[hybrid DFT (HSE06)] O_i near the SiO2/Si0.75Ge0.25(001) interface, Si0.75Ge0.25 coherently strained to Si, 1.9 Å into the amorphous SiO2 from interface 1, bonded to 1 Ge + 2 Si at charge +1, bonded to 2 Si at charge -2 (remark: one site in one model; one charge is only metastable; not converged with the cell's size; this method missed its lab check): defect transition level (0/-2) above EV of Si0.75Ge0.25 = 1.72 eV, (0/-2) charge transition level below the CBM of Si0.75Ge0.25 = -0.81 eV, thermodynamic transition level ε(0/-2) relative to the valence band maximum of amorphous SiO2 = 5.58 eV, separation between the amorphous SiO2 conduction-band edge and the 0/-2 trap level, EC − Et = 1.89 eV, defect transition level (-1/-2) above EV of Si0.75Ge0.25 = 1.26 eV, (-1/-2) charge transition level below the CBM of Si0.75Ge0.25 = -0.34 eV